r²SCAN run on Mg2GeSiO6 (space group R3), R3-type order, 75% pairs of dissimilar atoms (remark: doubtful: it includes the strain energy of another functional's geometry) finished: energy measured from that of the R3 ordering with an unlike-pair fraction of 25% = 74.69 meV/atom